Formula	Space group	Case	Theory	Remark	Result
Si	Fd-3m	silicon recoil atom, PKA coordinated by 4 Si, 144-atom supercell, 0 K, recoil direction [-0.49 -1 -0.87], 56° from the direction to a bonded neighbor, impact parameter 1.4 Å with the Si atom 3.6 Å ahead	r2SCAN molecular dynamics	-	max. KE of any other atom (E_PKA = 6.91 eV) 2.2 eV; max. KE of any other atom (E_PKA = 8.29 eV) 2.4 eV; max. KE of any other atom (E_PKA = 9.95 eV) 4.2 eV; max. KE of any other atom (E_PKA = 11.9 eV) 1.3 eV; max. KE of any other atom (E_PKA = 14.3 eV) 1.1 eV; max. KE of any other atom (E_PKA = 17.2 eV) 2.8 eV
amorphous Al2O3 surface bearing 7.2 OH groups per nm²	-	reaction [CH3S]* + MoCl5 → Cl* + [CH3S]MoCl4 at a full inhibitor layer of methanethiol (bound by MeSH + OH* → CH3S* + H2O; 4.5 per nm²), lateral cell area 1.11 nm², under 10 Pa of gas	transition-state theory on optB88-vdW//r2SCAN+rVV10	not checked against measurements; from a constrained structure, not a true saddle; one patch of a glass that a learned potential made; the adsorbed product is only the whole precursor, with a bridging ligand; the products lie above the transition state; the slab has a lower form; with estimated vibrations	log10(r_net / s⁻¹) per site at 250 °C, competing reactions neglected 4.1; log10(r_net / s⁻¹) per site at 400 °C, competing reactions neglected 4.1; log10(r_net / s⁻¹) per site at 550 °C, competing reactions neglected 4.0
SiHOC(CH3)(CHC(CH3)(O))(ads) → SiOC(CH3)(CHC(CH3)(O))(ads) + H(ads) on CoSi2(111) (Si-terminated)	-	-	harmonic transition-state theory on r2SCAN+rVV10//rev-vdW-DF2	the same calculation in rev-vdW-DF2 missed its lab check on barriers	base-10 logarithm of the forward reaction rate constant in s⁻¹ at 200 °C 2.0; base-10 logarithm of the forward reaction rate constant in s⁻¹ at 300 °C 4.0; base-10 logarithm of the forward reaction rate constant in s⁻¹ at 400 °C 5.5; 300 °C reverse rate constant per site at unit coverages, log10(k/s⁻¹) 3.7
gas-phase reaction of RhCl(CO) with CH4 giving the oxidative-addition product RhH(CH3)Cl(CO)	-	-	transition-state theory with Eckart tunneling on r2SCAN-D4//ωB97X-D3(BJ)	the same calculation in ωB97M-V missed its lab check on rates; needs a change of spin, so may be far slower; may be far slower at low pressure	log10(k∞/cm³ molecule⁻¹ s⁻¹) at 100 °C on the singlet surface -9.6; log10(k∞/cm³ molecule⁻¹ s⁻¹) at 200 °C on the singlet surface -10.0; log10(k∞/cm³ molecule⁻¹ s⁻¹) at 300 °C on the singlet surface -10.3; log10(k∞/cm³ molecule⁻¹ s⁻¹) at 400 °C on the singlet surface -10.5
TaC	Fm-3m	Si atom occupying a Ta lattice site	r²SCAN	-	Si Bader charge 2.50 e; Si magnetic moment 0.0 μ_B; relaxation volume -3.3 Å3; closest Si-C contact 2.11 Å
Σ5 (210)[001] symmetric tilt grain boundary in rock-salt MgO	-	-	HSE06	not checked against measurements	grain-boundary energy, γGB 1.451 J/m^2
fcc Ir	-	Pd–vacancy pair moving on the Ir sublattice, path: the lowest for long-range travel	PBEsol	this method missed its lab check	migration volume (positive if pressure raises the barrier) 3.3 Å3; strain derivative of the migration barrier for biaxial strain in the (111) plane (tensile positive), minimum over orientations -154 meV/%; biaxial strain sensitivity of the activation energy for migration, (111) plane, tension positive, signed maximum over orientations -86 meV/%; min. dE_m/dε over orientations (uniaxial stress ∥ [100], tensile ε > 0) -192 meV/%; highest change in migration barrier per unit tensile strain over all orientations, uniaxial stress along [100] 52 meV/%
monoclinic HfO2	P21/c	interstitial Au, net spin 0 μB at charge +3 and 1 μB at charge +2	DD-r2SCAN	one charge is never the lowest (negative U); such values missed their lab check	Eem for electron capture at q = +3 (vertical, if radiative) 2.59 eV; vertical electron photoionization energy of the defect in charge state +2 5.37 eV
Re	P6_3/mmc	Re vacancy diffusion, diffusion of the material's own atoms	RPBE on r2SCAN geometries	not checked against measurements	migration barrier in all three dimensions 1.61 eV
one Na atom on unsupported 1T-PtSe2 monolayer with one missing Pt atom	-	adsorbed from above	r2SCAN+rVV10	this method missed its lab check	vertical displacement from the sheet midplane, upward positive 2.79 Å
aqueous equilibrium [LaF4(H2O)3]⁻ + F⁻ ⇌ [LaF5(H2O)]²⁻ + 2 H2O	-	-	r2SCAN-D4/SMD//B3LYP-D4 with 12 explicit outer waters	the same calculation in ωB97M-V/SMD missed its lab check; the method's mean absolute error on like measurements is 1.9 log units	base-10 logarithm of the binding constant K at 25 °C -5.6
elementary step MoO2Cl2* → MoO2Cl* + Cl* on Si-terminated MoSi2(112) (tetragonal phase) at an initial Cl* coverage of 4.8 nm⁻²	-	slab cell with a surface area of 1.24 nm²	harmonic transition-state theory on optB88-vdW//rev-vdW-DF2	the same calculation in rev-vdW-DF2 missed its lab check on clean surfaces' barriers; the surface itself rearranges; the layer rearranges into a higher form than its reference, and a lower one may exist; may be too fast, as any rise to the separated fragments isn't counted	base-10 logarithm of the forward reaction rate constant in s⁻¹ at 200 °C 9.8; base-10 logarithm of the forward reaction rate constant in s⁻¹ at 300 °C 10.3; base-10 logarithm of the forward reaction rate constant in s⁻¹ at 400 °C 10.7; log₁₀ of the reaction probability per gas-surface collision at 300 °C, without blocking by the layer 0.0